First-principles data

Task: estimate the r²SCAN on HSE06 geometries result for Fe on Ga's site next to a vacancy of N in wurtzite GaN (P63mc) (charge +1, spin 5/2, about Cs symmetry, nucleus: Ga with 4 N at 1.94 to 1.95 Å, 3.2 Å from the atom with the most spin).
Answer: e²qQ/h for ⁶⁹Ga 3.96 MHz and Voronoi atomic spin population ρ 0.015 electrons

Q: What does DD-PBE0 on HSE06 geometries give for C in an interstitial position (C$_\text{i}$) in monoclinic Ga$_2$O$_3$ (charge +3, spin 1/2, about Cs symmetry, nucleus: Ga with 6 O at 1.91 to 2.11 Å, 4.84 Å from the atom with the most spin, mean of 2 alike) (remark: this charge is never the stable one)?
A: The e²qQ/h for ⁶⁹Ga is 12.5 MHz and the Voronoi atomic spin population ρ is 0.002 electrons.

Q: What does HSE06 give for an In monovacancy (V$_\text{In}$) in ZnGaInO$_4$ (P2/m) (Ga and Zn ordered in rows, charge -2, spin 1/2, on the In site with 6 O at a mean 2.19 Å, about Cs symmetry, nucleus: Ga with 5 O at 1.87 to 2.19 Å, 3.7 Å from the atom with the most spin, mean of 2 alike)?
A: The e²qQ/h for ⁶⁹Ga is 10.5 MHz, the electric field gradient asymmetry parameter is 0.19 and the Voronoi atomic spin population ρ is -0.001 electrons.